At the PBEsol+SOC level, a neutral vacancy on the Sb sublattice in SbTeU (#129) (calculated in a cell of 24 atoms) shows a DOS within ~0.4 eV of E<sub>F</sub> of 1.914 states/eV per atom, a maximum local spin moment of 1.986 Bohr magnetons and a maximum absolute local orbital moment of 2.964 Bohr magnetons. According to mBEEF, Ni10Al2SeS3 (Amm2) has a DOS within ~0.4 eV of E<sub>F</sub> of 0.499 states/eV per atom. According to r2SCAN+rVV10+SOC, a Sr-on-Ba substitution in BaO<sub>6</sub>Ta<sub>4</sub> (#123) (sublattice concentration 1/4) has a DOS within ~0.4 eV of E<sub>F</sub> of 0.181 states/eV per atom. At the HSE06+D3(BJ) level, Pd substituting for Ga in hexagonal GaTe (P63/mmc) (1 in 16) shows a DOS within ~0.4 eV of E<sub>F</sub> of 0.091 states/eV per atom. According to DFT (LDA), In<sub>6</sub>Pd<sub>5</sub> (#12) has a DOS within ~0.4 eV of E<sub>F</sub> of 0.359 states/eV per atom. According to BEEF-vdW, B<sub>4</sub>V<sub>3</sub> (#12) has a DOS within ~0.4 eV of E<sub>F</sub> of 0.406 states/eV per atom. According to DFT (PBEsol), a W-on-Hf substitution (site 2 of 4) in C<sub>8</sub>Hf<sub>7</sub>Ti (#166) (sublattice concentration 1/21) has a DOS within ~0.4 eV of E<sub>F</sub> of 0.182 states/eV per atom. At the rMS-RPBEl level, a Fe-on-Co substitution in Co<sub>2</sub>Ti<sub>2</sub>Y (#139) (sublattice concentration 1/10) shows a DOS within ~0.4 eV of E<sub>F</sub> of 0.852 states/eV per atom. According to DFT (PBEsol), a substitutional Au impurity in gamma-Fe (sublattice concentration 1/27) (remark: doubtful) has a DOS within ~0.4 eV of E<sub>F</sub> of 1.403 states/eV per atom, a spin polarisation in the vicinity of the Fermi level of 0.37 %, a net μ<sub>spin</sub> per cell of 5.907 Bohr magnetons and a maximum local spin moment of 1.405 Bohr magnetons. According to r2SCAN+SOC, a neutral Hf interstitial in Hf3GaN (Cmcm) (30-atom cell) has a DOS within ~0.4 eV of E<sub>F</sub> of 0.456 states/eV per atom. According to r2SCAN+rVV10, a Ru-on-Fe substitution in CuFePt<sub>6</sub> (#123) (sublattice concentration 1/4) has a DOS within ~0.4 eV of E<sub>F</sub> of 0.811 states/eV per atom, a spin polarisation in the vicinity of the Fermi level of -3.26 %, a net μ<sub>spin</sub> per cell of 16.73 Bohr magnetons and a maximum local spin moment of 3.569 Bohr magnetons. According to DFT (r2SCAN), Cd substituting for Cu in La8CoCu2 (C2/m) (1 in 6) has a DOS within ~0.4 eV of E<sub>F</sub> of 1.134 states/eV per atom. At the EV93 level, Bi<sub>2</sub>CoHf<sub>4</sub>Zr<sub>2</sub> (#38) shows a DOS within ~0.4 eV of E<sub>F</sub> of 0.770 states/eV per atom. At the DFT (PBEsol) level, neutral antisite Ru on the Co sublattice in CoGaRuSi (#216) (calculated in a cell of 32 atoms) shows a DOS within ~0.4 eV of E<sub>F</sub> of 0.371 states/eV per atom. At the DFT (PBEsol) level, Zr2Si (I4/mcm) shows a DOS within ~0.4 eV of E<sub>F</sub> of 0.599 states/eV per atom. At the r2SCAN+D3(BJ)-ATM level, Mg2Ga (P63/mmc) shows a DOS within ~0.4 eV of E<sub>F</sub> of 0.373 states/eV per atom. According to r2SCAN+D3(BJ), neutral antisite Pd on the Rh sublattice in Ga<sub>2</sub>LaPdRh (#129) (calculated in a cell of 30 atoms) has a DOS within ~0.4 eV of E<sub>F</sub> of 0.537 states/eV per atom. According to hybrid DFT (HSE06), ZrTiSn (P31m) has a DOS within ~0.4 eV of E<sub>F</sub> of 0.513 states/eV per atom. According to r2SCAN+rVV10, a Sn-on-Si substitution in B20 NiSi (12.5% Sn substitution) has a DOS within ~0.4 eV of E<sub>F</sub> of 0.342 states/eV per atom. According to DFT (r2SCAN), a Cd-on-In substitution (site 2 of 2) in In<sub>4</sub>La<sub>5</sub>Sr (#123) (sublattice concentration 1/16) has a DOS within ~0.4 eV of E<sub>F</sub> of 0.969 states/eV per atom. According to optB86b-vdW, a neutral vacancy on the Zr sublattice in CuRh<sub>2</sub>Zr (#225) (calculated in a cell of 32 atoms) has a DOS within ~0.4 eV of E<sub>F</sub> of 0.787 states/eV per atom. According to PBEsol+SOC, C<sub>5</sub>Ta<sub>4</sub>V<sub>5</sub>W (#156) has a DOS within ~0.4 eV of E<sub>F</sub> of 0.479 states/eV per atom. According to DFT (r2SCAN), NNa<sub>3</sub> (#221) has a DOS within ~0.4 eV of E<sub>F</sub> of 0.646 states/eV per atom. At the DFT (r2SCAN) level, a neutral vacancy on the Au sublattice (next to 4 In and 2 Sb) in Au<sub>4</sub>In<sub>3</sub>Sb (#139) (calculated in a cell of 32 atoms) (remark: doubtful) shows a DOS within ~0.4 eV of E<sub>F</sub> of 0.338 states/eV per atom. At the hybrid DFT (HSE06) level, a Cl-on-Se substitution in SSc<sub>5</sub>Se<sub>4</sub> (#87) (sublattice concentration 1/12) shows a DOS within ~0.4 eV of E<sub>F</sub> of 0.355 states/eV per atom. At the DFT (PBEsol) level, the neutral Bi self-interstitial in BiZr<sub>8</sub> (#139) (calculated in a cell of 27 atoms) shows a DOS within ~0.4 eV of E<sub>F</sub> of 1.065 states/eV per atom. At the hybrid DFT (HSE06) level, a Sb-on-Ge substitution in Co<sub>6</sub>Ge<sub>2</sub>Si (#189) (sublattice concentration 1/6) (remark: doubtful: the cell isn't fully relaxed) shows a DOS within ~0.4 eV of E<sub>F</sub> of 0.226 states/eV per atom, a spin polarisation in the vicinity of the Fermi level of 38.06 %, a net μ<sub>spin</sub> per cell of 27.5 Bohr magnetons and a maximum local spin moment of 1.976 Bohr magnetons. According to HSE12s, a Pb-on-In substitution in HfInPd<sub>2</sub> (#123) (at a (001) biaxial strain of +1.6% (ordered structure's axes), site fraction 1/8) has a DOS within ~0.4 eV of E<sub>F</sub> of 0.366 states/eV per atom. At the hybrid DFT (HSE06) level, a neutral Pd vacancy (next to 4 Al and 8 Pt) in Pt4Pd3Al (I4/mmm) (32-atom cell) shows a DOS within ~0.4 eV of E<sub>F</sub> of 0.696 states/eV per atom. At the DFT (r2SCAN) level, Al<sub>2</sub>MgSi<sub>2</sub>Sr (#164) shows a DOS within ~0.4 eV of E<sub>F</sub> of 0.277 states/eV per atom and an energy relative to the composition-weighted average of SrMgSi<sub>4</sub> and SrMgAl<sub>4</sub> in their P6/mmm forms of -116.5 meV atom⁻¹. At the hybrid DFT (HSE06) level, a Sn-on-Nb substitution in delta′-NNb (sublattice concentration 1/18) shows a DOS within ~0.4 eV of E<sub>F</sub> of 0.180 states/eV per atom. At the HISS level, Pt substituting for Ni in HfNi2As2 (P-3m1) (1 in 12) shows a DOS within ~0.4 eV of E<sub>F</sub> of 0.332 states/eV per atom.